Simulation summary

DFT (r2SCAN) run on ScZr3Zn8 (P3m1), Hf substituting for Zr (next to 12 Zn and 4 Zr), 1 in 9 finished: lattice parameter along the a axis = 5.223 Å, c = 8.352 Å, avg. dopant–NN distance (16 neighbors) = 3.062 Å, atomic volume change ΔΩ/Ω0 = -0.211 %
PET-OMat-S (machine-learned potential) run on Ta-Fe-Co-Sn compound Ta₃Fe₃Co₅Sn (Cm, no. 8) finished: S-wave velocity of the polycrystalline material = 2.539 km s⁻¹, ΘD (elastic) = 358.2 K
DFT (r2SCAN) run on Ge2BiSbTe6 (Cm) (remark: doubtful: it includes the strain energy of another functional's geometry) finished: enthalpy of mixing ΔH_mix from the C2/m end members GeBiTe₃ and GeSbTe₃ = 1.420 meV atom⁻¹
DFT (r2SCAN) run on IrB (P-6m2), (11-20) surface, 13.6 Å film finished: surface energy per unit area = 2.3 J/m^2
SCAN+rVV10 run on Y2Rh3Si (R-3m), neutral B interstitial, 24-atom cell finished: density of electronic states g(E) within roughly 0.4 eV on either side of the Fermi level = 0.452 states/eV per atom
optB88-vdW run on Au6Mg5Cu3 (Amm2) finished: theoretical band-gap energy = 0.0 eV
TASK run on Se₃S₅ (P1, no. 1) finished: theoretical band-gap energy = 1.4 eV
rev-vdW-DF2 run on Ti-Pt-Cu compound TiPtCu₄ (F-43m, no. 216) finished: density of electronic states g(E) within roughly 0.4 eV on either side of the Fermi level = 0.494 states/eV per atom
PET-OMat-S (machine-learned potential) run on niobium silicide Nb₂Si (I4/mcm, no. 140) finished: atomic volume = 17 Å³ per atom
hybrid DFT (HSE06) run on HoOH (F-43m), (110) surface, 3.7 Å film finished: net magnetic moment μ = 1.3 μB per atom
r2SCAN+rVV10 run on stannite Cu2HgSiTe4 (I-42m), Ga substituting for Cu, 1 in 8 (remark: doubtful) finished: substitution energy E_sub = 1.3 eV
r2SCAN+rVV10 run on V₃SiC (Cmcm, no. 63), (1 1 0) slab, 8.6 Å thin film finished: surface energy per unit area = 3.3 J/m^2
DFT (PBEsol) run on magnesium indium selenide (P-42m, no. 111), antimony substituting for selenium, 1 out of 16 finished: net magnetic moment of the simulation cell (spin only) = 1 μ_B, largest single-site spin moment (m_max) = 0.334 μ_B
DFT (r2SCAN) run on La-Pd-Cd compound LaPdCd (P31m, no. 157), gold substituting for palladium (next to 3 Cd and 6 La), 1 out of 9 finished: lattice parameter along the a axis = 7.779 Å, c = 4.131 Å, avg. dopant–NN distance (9 neighbors) = 3.118 Å, atomic volume change ΔΩ/Ω0 = 0.615 %
rMS-RPBEl run on Ti-Ag-Al compound Ti₂AgAl₃ (R-3m, no. 166), tin substituting for aluminum, 1 out of 12 finished: density of electronic states g(E) within roughly 0.4 eV on either side of the Fermi level = 0.620 states/eV per atom, spin polarization around the Fermi energy = -26.50 %, net magnetic moment of the simulation cell (spin only) = 5.579 μ_B, largest single-site spin moment (m_max) = 0.601 μ_B
DFT (PBEsol) run on Mo-Pt compound Mo₅Pt₄ (I4/mmm, no. 139), (1 1 0) slab, 11.8 Å thin film finished: electron work function = 4.6 eV